DFT results

Calculations on BaCu2F6 (C2/m) with r2SCAN+U yield an average QTAIM atomic volume of Ba of 26.2 Å^3, an average QTAIM atomic volume of Cu of 9.1 Å^3 and an average QTAIM atomic volume of F of 15.6 Å^3.

Calculations on C13H15BrO3 (P21) with r2SCAN+rVV10 yield an effective mass of electrons along the crystallographic b axis of 1.5 m₀.

Calculations on Cu₃NaF₇ (C2/c) with r²SCAN yield a K/G of 2.37, a longitudinal speed of sound of 5.00 km s⁻¹, a transverse wave speed c_T of 2.60 km s⁻¹, a Debye sound velocity v_D of 2.91 km s⁻¹, a Debye temp. of 380 K and a minimum lattice contribution to the thermal conductivity of 1.1 W/mK.

With r2SCAN+rVV10, we obtain for Rb2InP2S7 (C2/m) a cell volume per atom of 26.7 Å3/atom.

Calculations on Pt3Sb (I4/mmm) with r²SCAN yield an average partial charge on platinum by Bader partitioning of -0.34 e and an average partial charge on antimony by Bader partitioning of 1.03 e.

Calculations on GaSbCl6 (P21/c) with r2SCAN+rVV10 shifted to the HSE06 gap yield a lowest photon energy with direct absorption coefficient α_dir ≥ 1 μm⁻¹ of 4.86 eV, a calculated optical absorption onset relative to E_g of 0.09 eV, a lowest photon energy with direct absorption coefficient α_dir ≥ 10 μm⁻¹ of 4.96 eV, an α_dir(589 nm) of 0.00 per μm and an ideal PCE at 0.5 μm absorber thickness (direct transitions only) of 0.0 %.

With r²SCAN, we obtain for GaMg₄Ba₂Ge₃ (P4̄m2) a number of electrons in occupied 4s states per Ge atom of 1.7, a centre of gravity of the occupied Ge 4s states with respect to the Fermi energy of -7.93 eV, a number of electrons in occupied 4p states per Ge atom of 4.1 and a centre of gravity of the occupied Ge 4p states with respect to the Fermi energy of -1.65 eV.

With r²SCAN, we obtain for Al₃CuPt (P2₁/m) a density of states at the Fermi level with spin-orbit coupling of 0.28 per eV per atom and an atomisation energy per atom including spin-orbit effects of 4.54 eV/atom.

Calculations on MnFr₂Te₂ (Ibam) with r2SCAN+rVV10 yield an energy above the convex hull of 0.0 meV atom⁻¹, a density ρ of 5.66 g/cm³ and a formation energy E_f calculated with spin–orbit coupling (SOC) of -1.062 eV/atom.

With r²SCAN, we obtain for La₃BC₂Br₂ (Pnma) a number of electrons in occupied 5d states per La atom of 1.8, a centre of gravity of the occupied La 5d states with respect to the Fermi energy of -3.22 eV, a number of electrons in occupied 4f states per La atom of 0.2, a centre of gravity of the occupied La 4f states with respect to the Fermi energy of -2.78 eV, a number of electrons in occupied 2p states per B atom of 2.3 and a number of electrons in occupied 2p states per C atom of 3.2.

With r²SCAN, we obtain for RhCaSi (P4/nmm) a cell volume per atom of 19.5 Å3/atom.

With r²SCAN, we obtain for Ni₇La₃B₂ (R3̄m) a mean imaginary part of the interband dielectric function from 800 to 2500 nm of 37.

With r²SCAN, we obtain for Cr2NiRh6 (Fmmm) a J_s of 0.19 T and a spin polarization P at the Fermi energy of 36 %.

With r²SCAN, we obtain for Zn₂AuCu₅ (Pbam) a worst-axis resistivity scaling figure of merit ρ_0 × λ of 10.4 ×10⁻¹⁶ Ω m².

With r²SCAN, we obtain for NaCm(CO₃)₂ (Pmc2₁) a magnitude of the Cm spin magnetic moment with spin-orbit coupling of 6.37 Bohr magnetons.

With r2SCAN shifted to the HSE06 gap, we obtain for InSeO₃F (P2₁/m) a static refractive index n(0) of 1.76, an ε_inf of 3.11, an optical constant n at 589 nm of 1.79, a long-wavelength refractive-index anisotropy of 0.193, a Δn at 589 nm of 0.209 and a constringence of 38.

Calculations on Mn3Fe2O8 (Pmn21) with r2SCAN+U yield an energy above the convex hull of 35 meV atom⁻¹ and a density ρ of 4.97 g/cm³.

Measurements on BaTiO3 (P4mm) find a refractive index of 2.4 (single crystal, at 633 nm, in the basal plane). With r2SCAN shifted to the HSE06 gap, we obtain for BTO (C2/c) a refractive index at 589 nm at 24° to the c axis of 1.81, a refractive index for 589 nm light polarised parallel to the b-axis of 1.89 and a refractive index n at 36° from [100] (λ = 589 nm) of 1.94.

Calculations on AlCo₄S₈ (F4̄3m) with r²SCAN yield a σ_abs/V for a small spherical nanoparticle in water at λ = 400–700 nm of 15 μm²/μm³ and a σ_abs/V for a small spherical nanoparticle in water at λ = 700–1350 nm of 2.4 μm²/μm³.

Calculations on GaZn₂Sr₄Si₅ (P6̄m2) with r²SCAN yield a minimum Ga–Si interatomic distance of 2.42 Å, a shortest Si–Si bond length of 2.42 Å, a minimum Zn–Si interatomic distance of 2.42 Å, a minimum Sr–Si interatomic distance of 3.31 Å and a minimum Sr–Zn interatomic distance of 3.32 Å.

With r²SCAN, we obtain for OsInO₄ (P2₁/c) a calculated direct band gap of 0.57 eV and a calculated band gap including spin-orbit coupling of 0.42 eV.

Calculations on AgB₃O₅ (Pna2₁) with r2SCAN shifted to the HSE06 gap yield a refractive index along the a axis at 589 nm of 1.69, a refractive index for 589 nm light polarised parallel to the b-axis of 1.74 and a real part of the refractive index for E ∥ c at 589 nm of 1.71.

With r²SCAN, we obtain for V₅TaS₂ (Immm) a number of electrons in occupied 5d states per Ta atom of 4.0, a centre of gravity of the occupied Ta 5d states with respect to the Fermi energy of -1.85 eV, a number of electrons in occupied 3d states per V atom of 4.0, a centre of gravity of the occupied V 3d states with respect to the Fermi energy of -1.69 eV, a number of electrons in occupied 3p states per S atom of 4.4 and a centre of gravity of the occupied S 3p states with respect to the Fermi energy of -6.21 eV.

Calculations on CuLu₂B₄O₁₀ (P2₁/c) with r²SCAN yield an energy above the convex hull of 0.0 meV atom⁻¹, an atomisation energy per atom of 6.69 eV/atom and a density ρ of 6.82 g/cm³.